Simulation summary

| crystal | symmetry | method | net moment [μB/atom] |
|---|---|---|---|
| Ag1 Br6 Np1 Rb1 | P-31c | r2SCAN+rVV10 | 0.3 |
| V2MoMn3 | P4/mmm | DFT (r2SCAN) | 0.3 |
| Br5 Cl2 Cs3 Pu2 | I4/mmm | r2SCAN+rVV10 | 0.0 |
| Fe1 O6 Se2 | P2_1/c | r2SCAN+U | 0.4 |
| Fe2 Mo3 O8 | Cmc2_1 | r2SCAN+U | 0.0 |
| Ag2 Ba1 F8 Ir1 | P2/m | DFT (r2SCAN) | 0.0 |
| Co2 Ga4 Ni1 | I4/mmm | DFT (r2SCAN) | 0.0 |
| La3 Sr1 Zn2 | P4/mmm | DFT (r2SCAN) | 0.0 |
| F9 Hg1 Li2 Rb3 | P-3m1 | DFT (r2SCAN) | 0.0 |
| MnAuZn2 | F-43m | DFT (r2SCAN) | 1.0 |
| Br10 Na1 Pu4 | I4/m | r2SCAN+U | 1.5 |
| Co1 Rh2 Sr2 | Immm | DFT (r2SCAN) | 0.0 |